the reaction Ru(CH2CHCHCH2)(PhEt)* → Ru(CH2CHCHCH)(PhEt)* + H* on Ru(0001) precovered with 0.6 PhEt per nm², 1.59 nm² cell, PhEt: ethylbenzene
functional: RPBE//rev-vdW-DF2
remark: it binds differently on the clean surface
transition-state energy relative to that on the clean surface, both referenced to the gas phase: 0.39 eV